Simulation summary

r2SCAN+rVV10//rev-vdW-DF2 run on reaction Mo((CH3)3CN)2(N(CH3)2)2(g) + 5 SiHCl3(g) → MoSi2(s) + 3 SiCl4(g) + 2 CH3C(CH2)CH3(g) + 4 HCN(g) + 6 H2(g) + 3 HCl(g) (remark: this method missed its lab check, putting depositions too far uphill) finished: electronic energy of reaction = 10.62 eV, free energy change of the reaction at 200 °C, 1 bar of each gas = 1.39 eV, free energy change of the reaction at 300 °C, 1 bar of each gas = -0.20 eV, free energy change of the reaction at 400 °C, 1 bar of each gas = -1.81 eV
DLPNO-CCSD(T)/CBS//B3LYP-D4 plus ωB97M-V/SMD solvation run on aqueous-phase HF attack that cleaves the Al–O bond of the Al-silicate model cluster Al(OH)2(H2O)-OSi(OH)3, 3 additional explicit H₂O, etchant at 1 mol L⁻¹, path starting with binding of the new group at the metal center (remark: this method missed its lab check; the change with temperature is unreliable; the metal has fewer neighbors than in many solids, so may react far more easily than its film; the metal may hold too few waters; ωB97M-V's barriers on metals are below measured ones; forms with a further bridge, which can be much lower, were left out) finished: decadic logarithm of the Eyring–Polanyi rate per bond in s⁻¹ at 80 °C with etchant at 1 mol dm⁻³ = 5.5
G0W0@ωB97X-D3(BJ)//ωB97X-D3(BJ) run on gaseous RhCp(NMe3), name: (cyclopentadienyl)(trimethylamine)rhodium (remark: not checked against measurements) finished: electron binding energy of occupied level 1, numbered downward from the highest with degenerate levels taken together = 5.8 eV, electron binding energy of occupied level 2, numbered downward from the highest with degenerate levels taken together = 6.0 eV, electron binding energy of occupied level 3, numbered downward from the highest with degenerate levels taken together = 6.6 eV, electron binding energy of occupied level 4, numbered downward from the highest with degenerate levels taken together = 7.0 eV, electron binding energy of occupied level 5, numbered downward from the highest with degenerate levels taken together = 7.5 eV, electron binding energy of occupied level 6, numbered downward from the highest with degenerate levels taken together = 7.6 eV
r2SCAN ΔSCF on HSE06 geometries run on a-HfO2 on a-InGaZn4O7, Zn atom (bonded to 4 O at 1.91 to 2.07 Å; 2.3 Å from the defect's centre; 1.5 Å into the amorphous HfO2 from the interface) at an O vacancy (charge +2; 3.1 Å into the amorphous HfO2 from the interface) in a stack (remark: atoms' shifts narrowly missed their lab check; one small model of the interface; includes a wider rearrangement of the stack; includes this model's interface dipole) finished: Zn 2p binding energy shift relative to the average inside the defect-free amorphous InGaZn4O7 = 0.28 eV